Computed values

At the HISS level, (V_S + N) near the interface of monolayer MoS₂ with an overlying amorphous HfO₂ film (at a depth of 1.5 Å in single-layer MoS₂ from interface 1) (remark: one site in one model; shallow levels aren't counted) shows a stable charge with the Fermi level at the VBM of monolayer MoS2 of 1 e and a stable charge with the Fermi level at the CBM of monolayer MoS2 of -1 e.